Calculated properties

clean Si(111)-2×2 with adatoms, band of the bend of SiH bonded to two Cl and Si (the lower in wavenumber of 2 such; one mode per cell) at the reacting site after the step SiH2Cl2(g) → SiHCl2* + H* (at an adatom and the nearest rest atom (bare Si and bare Si)), 1.5 nm² cell | r²SCAN+rVV10 (remark: the product may have lower forms) | harmonic wavenumber: 728 cm-1 | harmonic wavenumber with D in place of H: 575 cm-1
(0001)-oriented β-Si3N4 with 6.0 NH2 and 6.0 NH surface species per nm², band of the N-H stretch of weakly hydrogen-bonded NH bonded to two Si (the higher in wavenumber of 2 such; one mode per cell) at the reacting site before the step N-HfCl3* + NH3 → N-HfCl2(NH2)* + HCl (earlier: HfCl4 binds at N-H and loses Cl as HCl), slab model with a cell area of 1.5 nm² | DFT (PBEsol) (remark: such values missed their lab check in r2SCAN+rVV10) | harmonic wavenumber: 3383 cm-1
α-cristobalite SiO2(101) slab bearing 4.9 single silanols (≡Si-OH) per square nanometer of surface, band of the N-N stretch of NH bonded to Hf and N (mixed with the symmetric N-C stretch of CH3 bonded to N; rock of CH3 bonded to N; one mode per cell) at the reacting site after the step O-HfCl3* + Me2NNH2 → O-HfCl2(NHNMe2)* + HCl (earlier: HfCl4 binds at O-H and loses Cl as HCl), slab model with a cell area of 1.6 nm² | DFT (PBEsol) (remark: such values missed their lab check in r2SCAN+rVV10; the product may have lower forms) | harmonic wavenumber: 1019 cm-1
(110) face of zinc-blende ZnS covered with one H2S per outermost zinc atom, with one in three molecules dissociated into SH and H, band of the antisymmetric Si-C stretch of CH3 bonded to Si (mixed with the rock of CH3 bonded to Si; one mode per cell) at the reacting site after the step S-H* + SiMe3(NMe2) → S-SiMe3* + HNMe2, slab model with a cell area of 1.2 nm² | DFT (PBEsol) (remark: the product may have lower forms) | harmonic wavenumber: 690 cm-1
hydroxylated (0001) face of wurtzite-phase ZnO with bridging OH at an areal density of 5.6 nm⁻², band of the Mo-O stretch of OH bonded to Mo and Zn (mixed with the skeletal bend at Zn bonded to four O; one mode per cell) at the reacting site after the step O-H* + MoO2Cl2 → O-MoO2Cl* + HCl, slab model with a cell area of 1.1 nm² | r²SCAN+rVV10 (remark: such values missed their lab check in r2SCAN+rVV10; the slab has an unscreened polarization field; the product may have lower forms) | harmonic wavenumber: 484 cm-1
gallium nitride, (F_i + F_i) complex, charge -1, Cs symmetry, local vibrational mode: the 2nd highest of 4 found about its light atoms, shared by the defect's F and F, in a phonon gap | HSE06 at r²SCAN's lattice (remark: its lab check passed, but had no case like this) | harmonic wavenumber: 463 cm-1
amorphous InGaZnO4 with 6.9 OH per nm², band of the bend of OH bonded to Al and In (the higher in wavenumber of 2 such; one mode per cell) at the reacting site after the step O-AlCl2* + H2O → O-AlCl(OH)* + HCl (earlier: AlCl3 monomer binds at O-H and loses Cl as HCl), 1.2 nm² cell | r²SCAN+rVV10 (remark: such values missed their lab check in r2SCAN+rVV10; one small patch, and a learned potential made the glass; noisy force constants; the product may have lower forms) | harmonic wavenumber: 1141 cm-1 | harmonic wavenumber with D in place of H: 836 cm-1
Ir(111) covered by a quarter monolayer of fcc-hollow O in a (2×2) structure, band of the bend of CH bonded to two C and Pt (mixed with the C-C stretch of CH bonded to two C and Pt; the highest in wavenumber of 6 such; one mode per cell) at the reacting site after the step Pt(MeCp)Me3 → C9H15Pt* + H* (Pt(MeCp)Me3 dissociates at a C-H bond of the ring's methyl), slab model with a cell area of 1.0 nm² | rev-vdW-DF2 (remark: such values missed their lab check in r2SCAN+rVV10; the product may have lower forms) | harmonic wavenumber: 1343 cm-1